Computed values

compound	system	method	remark	stable charge across the gap of Si0.75Ge0.25 [e]
In on Si's site near the interface of pseudomorphic Si0.75Ge0.25 on Si(001)	2.0 Å into the Si from interface 1, at a site bonded to 4 Si	TASK	one site in one model; shallow levels aren't counted	-1